## reaction AlH(EtCp)* → Al(EtCp)* + H* on Al/Co-terminated CoAl(110)
harmonic transition-state theory on RPBE//rev-vdW-DF2 results
decadic logarithm of the forward rate coefficient in s⁻¹ at 200 °C: 12.8
decadic logarithm of the forward rate coefficient in s⁻¹ at 300 °C: 12.8
decadic logarithm of the forward rate coefficient in s⁻¹ at 400 °C: 12.9
common logarithm of the rate constant of the back reaction in s⁻¹ per site, at 300 °C and unit coverages: -1.8

## dissociation of SiH3Cl* into SiH3* and Cl* on the Si-terminated CoSi2(111) surface precovered with 16.1 Si atoms/nm², cell cross-section 1.12 nm^2
harmonic transition-state theory on optB88-vdW//rev-vdW-DF2 results
remark: the same calculation in rev-vdW-DF2 missed its lab check on clean surfaces' barriers
decadic logarithm of the forward rate coefficient in s⁻¹ at 200 °C: 3.1
decadic logarithm of the forward rate coefficient in s⁻¹ at 300 °C: 4.7
decadic logarithm of the forward rate coefficient in s⁻¹ at 400 °C: 5.7
common logarithm of the rate constant of the back reaction in s⁻¹ per site, at 300 °C and unit coverages: -3.2
log10 of the reaction probability per gas-surface collision at 300 °C: -7.4

## elementary step CCCC_ad → 2 C2_ad on Al-terminated RuAl(100)
harmonic transition-state theory on rev-vdW-DF2 results
remark: this method missed its lab check on barriers
decadic logarithm of the forward rate coefficient in s⁻¹ at 200 °C: 7.0
decadic logarithm of the forward rate coefficient in s⁻¹ at 300 °C: 8.1
decadic logarithm of the forward rate coefficient in s⁻¹ at 400 °C: 8.8
common logarithm of the rate constant of the back reaction in s⁻¹ per site, at 300 °C and unit coverages: 7.8

## decomposition of the BCl adsorbate to B and Cl adatoms on iridium (111)
harmonic transition-state theory on optB88-vdW//rev-vdW-DF2 results
remark: the same calculation in rev-vdW-DF2 missed its lab check on barriers
decadic logarithm of the forward rate coefficient in s⁻¹ at 200 °C: -1.4
decadic logarithm of the forward rate coefficient in s⁻¹ at 300 °C: 1.0
decadic logarithm of the forward rate coefficient in s⁻¹ at 400 °C: 2.7
common logarithm of the rate constant of the back reaction in s⁻¹ per site, at 300 °C and unit coverages: 7.7